First-principles data

crystal & space group & case & functional & remark & result \\
\hline
Hf(HCl)Cp(NH) adsorbed on Hf/N-terminated HfN(100) & - & - & rev-vdW-DF2 & some starts fell apart, so it may be short-lived & d(Hf_ads–N_surf), shortest 2.23 Å; nearest-neighbour distance from adsorbate Hf to surface Hf 3.06 Å; d(C_ads–Hf_surf), shortest 2.71 Å; d(N_ads–Hf_surf), shortest 2.32 Å; max. Hf-C bond length (adsorbate) 2.59 Å; d_max(C-C) within the adsorbate 1.45 Å \\
HCHO on Cp-precovered Rh(111) (1.9 Cp/nm²) & - & A = 1.57 nm² & r2SCAN+rVV10//rev-vdW-DF2 & the same calculation in rev-vdW-DF2 missed its lab check on clean surfaces; the slab's lower magnetic state isn't used; the clean surface's cell may differ in width & adsorption energy penalty vs. the clean surface (positive = weaker binding) 0.01 eV \\
diamond cubic Si & Fd-3m & B on Si's site next to N on Si's site, net spin 0 μB at charge 0 and 1 μB at charge -1 & r2SCAN & - & configuration-coordinate difference ΔQ between the q = 0 and q = -1 equilibrium geometries 0.66 amu^½ Å; largest shift in atomic position between the relaxed 0 and -1 charge states 0.07 Å \\
anatase TiO2 with 2 Y for Ti and 1 W for Ti in 16 formula units & - & lowest arrangement found, stress-free, space group P1, the ideal anatase cell's axes a ≤ b & LDA & not checked against measurements & unit cell parameter a 3.745 Å; unit-cell dimension b 3.806 Å; c lattice parameter 9.938 Å; formula unit volume Vfu 35.42 Å3; largest deviation of α, β or γ from 90° 0.2 deg \\
amorphous Si2N2O with NH2, OH and NH surface densities of 1.7, 3.4 and 3.4 nm⁻², respectively & - & etch step (*NH)2(*O)Si(OH) + HF(g) → (*NH)2SiF(OH) + *OH (HF breaking the Si-O back bond), at the Si atom initially bonded to two O (1.62, 1.66 Å) and two N (1.70, 1.73 Å), 1.66 Å bond cleaved, 1.18 nm² surface cell & rev-vdW-DF2//r2SCAN+rVV10 & r2SCAN+rVV10 missed its lab check on barriers; a higher saddle may lie on the way; its edge-sharing tetrahedra may be unusually reactive; one patch of a glass that a learned potential made; one site of one small amorphous model; the product has a lower form; the surface is metastable, as it has a lower form & ΔE‡_rev 1.32 eV \\
amorphous 3:2:1 indium-gallium-zinc oxide & - & In atom (bonded to 6 O at 2.11 to 2.24 Å), defect-free quenched configuration #8 & HSE06 on r2SCAN geometries & such values missed their lab check, which had only other elements; a learned potential made the glass & ¹¹⁵In quadrupole coupling C_Q (eQV_zz/h) -101 MHz \\
HfSiO4 (hafnium(IV) silicate) & #141 & B-on-Si substitution next to antisite Si on the Hf sublattice, q = -2, S = 1/2, approximate Cs symmetry & HSE06 & - & combined contribution of all boron atoms to the net spin magnetisation 0.00 electrons; combined contribution of all hafnium atoms to the net spin magnetisation 0.01 electrons; combined contribution of all oxygen atoms to the net spin magnetisation 0.36 electrons; combined contribution of all silicon atoms to the net spin magnetisation 0.63 electrons \\
Sn substituting for Al at the coincidence interface of Al-terminated θ-CuAl2(001) with two sheets of graphene & - & one solute in every 1.08 nm², 3:20 surface cells coincident, 15° twist, graphene lattice strained by 3.5% and -0.4% & r2SCAN+rVV10 & not checked against measurements; an idealized interface, with no sites tried inside the graphene & energy change on moving the solute from a substitutional site in bulk CuAl2 to the most stable segregation site -0.75 eV \\
initially bare m-WO3(001) after substitution of 1.8 O/nm² by 2 Cl per O removed & - & removal of one surface atom as WO2Cl2(g), cell area 1.08 nm² & rev-vdW-DF2//r2SCAN+rVV10 & not checked against measurements; an upper bound & removal energy at the easiest site found, with any ligands taken from the surface 3.05 eV \\
adsorbed Si3H8 → adsorbed SiH3SiH2SiH2 + adsorbed H on Co/Si-terminated CoSi(100) bearing 3.2 Me-amd ligands per nm² & - & 1.56 nm² cell, Me-amd: N,N'-dimethylacetamidinate & r2SCAN+rVV10//rev-vdW-DF2 & the same calculation in rev-vdW-DF2 missed its lab check on clean surfaces' barriers; it may split as it lands; the layer has a lower arrangement that the search missed; the slab's lower magnetic state isn't used & forward activation barrier from the adsorbed reactant 0.51 eV \\
β-Ga2O3 & C2/m & Ca on Ga's site, on the 4i site with 6 O neighbours at a mean 2.00 Å & r2SCAN & - & unpaired electron number in the q = +1 state 0.0 \\
(001)-oriented polar orthorhombic ZrO2 (space group Pca2_1) between short-circuited (110)-oriented molybdenum electrodes & - & 8 cation planes thick, bcc Mo strained to fit the film, abrupt single-domain model, polarization counted from cubic fluorite, with 1/2 O removed for each outermost cation at its top interface, polarized toward the top interface & PBEsol with a finer k-mesh on r2SCAN+rVV10 geometries & not checked against measurements; includes any change in the interface's reconstruction & reduction energy of the stoichiometric interface (relative to O2 at 0 K, uncorrected) 4.36 eV per O removed \\
wurtzite Al0.67Sc0.33N(0001) film sandwiched between Rh-terminated RhAl(001) electrodes under short-circuit conditions & - & 8 cation planes thick, ordered alloy with zigzag chains of the rarer cation, CsCl-type RhAl strained to fit the film, abrupt single-domain model, polarized from bottom to top, with one N moved from the film's outermost layer into the electrode at the top interface, one per 83 Å², neutral cell, planes counted from the interface that the polarization points away from & r2SCAN+rVV10 & not checked against measurements; the electrode is strained by up to 5.3% & layer-resolved density of states at EF for cation layer 1 0.033 per eV per cation; layer-resolved density of states at EF for cation layer 2 0.0044 per eV per cation; layer-resolved density of states at EF for cation layer 3 0.00053 per eV per cation; layer-resolved density of states at EF for cation layer 4 0.00014 per eV per cation; layer-resolved density of states at EF for cation layer 5 0.00036 per eV per cation; layer-resolved density of states at EF for cation layer 6 0.0025 per eV per cation \\
the gas-phase ion-pair formation e⁻ + RhCp(NCMe) → RhCp⁻ + MeCN⁺ + e⁻ & - & NCMe: acetonitrile & B2GP-PLYP-D3(BJ)//ωB97X-D3(BJ) & not checked against measurements & thermodynamic threshold (T = 0 K) 13.36 eV \\
B diffusion into the Si-terminated (112) surface of tetragonal WSi2 & - & 1.2 B atoms/nm², from the lowest-energy site within 2.15 Å below the surface to the lowest-energy site at a depth of 2.15–4.3 Å & RPBE on rescaled rev-vdW-DF2 geometries & not checked against measurements; a lower route may have been missed; the saddle leads to a state with a displaced host atom & ZPE-uncorrected overall barrier 1.14 eV \\
amorphous gallium-zinc oxide (1:2 Ga:Zn) & - & Zn atom (bonded to 4 O; 3.21 Å from the defect) at an O vacancy (charge +2; the missing O was bonded to 4 Zn; nearest metals Zn at 2.4 Å, Zn at 2.5 Å, Zn at 2.7 Å, Zn at 2.8 Å and Zn at 3.2 Å) & r2SCAN & not checked against measurements; a learned potential made the glass; without the cell's charged background, about 0.2 eV higher per unit of positive charge; with the core hole its sign may differ & Zn 1s BE shift (initial state only) vs. mean Zn BE of the defect-free film -0.01 eV; ΔEB(Zn 1s, initial state) with respect to the same site in the defect-free cell 0.15 eV \\
Sb substituting for Ta in amorphous Ta4N & - & averaged over sites & RPBE on r2SCAN geometries & not checked against measurements; a learned potential made the glass; other atoms move most in some hops; only 2 sites gave a value; sites were chosen for an easy hop of the host's atom & hopping barrier to a neighbouring vacant Ta site 1.39 eV \\
hydroxylated monoclinic HfO2(001), with 7.6 bridging OH per nm², after adding 7.6 HF per nm² & - & one impact of a neutral 25 eV Ar atom, incident along the normal, aimed at a point 0.1 Å from the highest Hf atom, on a line that passes 0.70 Å from F at the top and 1.99 Å from H at the top, slab at 0 K, depths below the host's highest atom, negative above it & r2SCAN molecular dynamics & the total energy wasn't well conserved; one trajectory, not a mean & potential energy gained by the system at time 1.2 fs -0.02 eV; potential energy gained by the system at time 7.1 fs 0.11 eV; potential energy gained by the system at time 13 fs 1.65 eV; potential energy gained by the system at time 20.4 fs 7.51 eV; potential energy gained by the system at time 29.8 fs 7.46 eV; potential energy gained by the system at time 49.4 fs 16.66 eV \\
amorphous indium-zinc oxide (5:1 In:Zn) & - & O atom (bonded to 3 In and 1 Zn; 3.16 Å from the defect) at interstitial H (charge +1; as a hydroxyl; nearest metals In at 2.5 Å, In at 2.6 Å, In at 2.7 Å, In at 2.8 Å and In at 3.2 Å) & HSE06 on r2SCAN geometries & such values missed their lab check; a learned potential made the glass & C_Q(¹⁷O) -2.33 MHz \\
Mg3CdTe4 & #215 & Pt-on-Cd substitution, chemically ordered alloy & HSE06 & spin-orbit coupling matters here, and is left out; less sure for a partly filled d or f shell; the host's gap may be too narrow & ε(+1/0) − Ev 0.57 eV; Ec − ε(+1/0) 2.18 eV; ε(0/-1) − Ev 1.55 eV; Ec − ε(0/-1) 1.21 eV; ε(-1/-2) − Ev 2.39 eV; Ec − ε(-1/-2) 0.36 eV \\
VN & P-6m2 & Y migration by the vacancy mechanism, on V's site, paired with a vacancy of V & RPBE on r2SCAN geometries & the same calculation in r2SCAN missed its lab check; a structure wasn't relaxed in its final electronic state & Q at fixed vacancy concentration 1.50 eV \\
Mo (molybdenum) & #229 & ordered alloy formed by replacing 1 out of every 16 Mo atoms with Ir, charge-neutral Mo15Ir cell with Pm-3m symmetry, uniaxial tensile loading along [100], all other stress components relaxed to zero & r2SCAN & - & bond length d of the most stretched Mo–Mo pair at a tensile strain of 0% 3.183 Å; bond length d of the most stretched Mo–Mo pair at a tensile strain of 1% 3.217 Å; bond length d of the most stretched Mo–Mo pair at a tensile strain of 2.5% 3.268 Å; bond length d of the most stretched Mo–Mo pair at a tensile strain of 5% 3.353 Å; bond length d of the most stretched Mo–Mo pair at a tensile strain of 7.5% 3.441 Å; bond length d of the most stretched Mo–Mo pair at a tensile strain of 10% 3.534 Å \\
amorphous InGaZnO4 with 6.9 OH per nm² & - & band of the O-H stretch of hydrogen-bonded OH bonded to In and Zr (one mode per cell) at the reacting site after the step O-ZrCl3* + H2O → O-ZrCl2(OH)* + HCl (earlier: ZrCl4 binds at O-H and loses Cl as HCl), 1.2 nm² cell & rev-vdW-DF2 & not checked against measurements; one small patch, and a learned potential made the glass; other bonds also changed, which the equation doesn't show; the product may have lower forms & infrared band strength per cell for out-of-plane polarisation 260 km/mol \\
HfZrO4 (hafnium zirconate) & #7 & Ga-on-Hf substitution next to an O vacancy, O site, 2 Hf + 1 Zr neighbours at a mean 2.11 Å, net moment 0 μB at charge +1 and 1 μB at charge 0, metastable form at charge +1 & r2SCAN & one charge is never the lowest (negative U); from an extrapolated curve; such barriers missed their lab check, and real ones can be far lower & classical electron-capture energy barrier from the crossing of the configuration-coordinate curves, initial charge +1 0.01 eV \\